Calculated properties

According to HSE06, a vacancy on the O sublattice (VO) in RbLaW<sub>2</sub>O<sub>8</sub> in C2/m, #12 (Wyckoff 4i, at 0.49 0 0.65 in direct coordinates) has a transition level ε(-/2-) measured from the VBM of 4.68 eV and a transition level ε(-/2-) measured down from the CBM of 0.52 eV.
At the r2SCAN with HSE06 band edges level, N at the O position (NO) in Ruddlesden–Popper Ba<sub>3</sub>Zr<sub>2</sub>O<sub>7</sub> (Wyckoff position 8g (0, 0.5, 0.1)) shows a transition level ε(3+/2+) measured from the VBM of 1.22 eV, a transition level ε(3+/2+) measured down from the CBM of 3.47 eV, a transition level ε(0/-) measured from the VBM of 1.95 eV and a transition level ε(0/-) measured down from the CBM of 2.73 eV.
According to r2SCAN+rVV10 with HSE06 band edges, ordered Cd<sub>0.25</sub>Zn<sub>0.75</sub>Se in P-4m2, #115 has a p-type Fermi-level pinning energy relative to the valence band maximum of -0.42 eV and an n-type pinning energy below the conduction band minimum of -0.19 eV.
At the r2SCAN level, a (20-1)-oriented Ba<sub>2</sub>InIrO<sub>6</sub> surface in C2/m, #12 (top layer Ba, then O) shows an electron work function of 3.4 eV.
At the r2SCAN with HSE06 band edges level, Li at the Sr position (LiSr) in beta-SrCN<sub>2</sub> (remark: further charges may be stable) shows a transition level ε(0/-) measured from the VBM of 1.28 eV and a transition level ε(0/-) measured down from the CBM of 3.10 eV.
At the r2SCAN level, a (100)-oriented Ba(OH)Br surface in Pnma, #62 (top layer H, then Ba, from the bulk band edges) shows an electron affinity of 0.3 eV.
At the RPA+ on r2SCAN's orbitals level, F hopping between interstitial positions in BN (hexagonal, -1 charge state) (remark: this method missed its lab check) shows an energy barrier for diffusion within the (0 0 1) plane of 0.49 eV.
At the r2SCAN level, the (100) surface of Mn2Ga5 in P4/mbm (ending in half a plane of Ga over Ga and Mn) shows a surface energy per unit area of 1.0 J m-2.